First-principles data

At the GFN1-xTB (tight binding) level, CaF2-type cobalt disilicide (+1% strain applied along the [111] axis) shows a wavenumber of the lowest-lying optical phonon at the Brillouin zone centre (negative if imaginary) of 301.8 cm-1.

At the MACE-MPA-0 (machine-learned potential) level, NbCoAl2 (I-4m2, tetragonal) shows an enthalpy of formation of -0.24 eV per atom.

At the PET-MAD-S 1.6 (machine-learned potential) level, TaNbP2 (Imm2, orthorhombic) (+1% (001) biaxial strain) shows a strain-induced change in total energy of 3.087 meV/atom and a mean in-plane stress σ_∥ (positive = tensile) of 3.093 GPa.

At the PBE+D3(BJ) level, ZrPtS4 (P2/m, monoclinic) shows an enthalpy of formation of -0.96 eV per atom.

At the DFT-PBEsol level, Al2PSb (P3m1) (-1.5% uniaxial strain along [11-20], other dimensions held) shows a wavenumber of the lowest-lying optical phonon at the Brillouin zone centre (negative if imaginary) of 60.87 cm-1.

According to DFT (LDA), FeHf2NbO8 (Cmm2, orthorhombic) has a magnetization M of 0.42 μ_B/atom.

At the DFT-r2SCAN level, Hf2TiCN2 (P-3m1) (on the lattice of Hf2ZrCN2) shows a DOS near E_F (about ±0.2 eV) of 0.363 states/eV per atom.

At the DFT-r2SCAN level, Ge3ZrPtS7 (I4mm) (remark: doubtful: the average over energy may be far from the value at the Fermi level itself, and can even change the other way) shows a DOS near E_F (about ±0.4 eV) of 0.214 states/eV per atom.